ordered Sc0.5In0.5N (P3m1, no. 156), -3% biaxial strain in the (0001) plane, other dimensions held
functional: revPBE+D3(BJ)-ATM
total energy per atom referenced to zero strain: 29.87 meV atom⁻¹
average in-plane normal stress (+ tensile, − compressive): -11.41 GPa

2H-SiC
functional: HSE06@PBE
computed bandgap energy: 3.20 eV
observed: band gap = 3.2 eV (2H)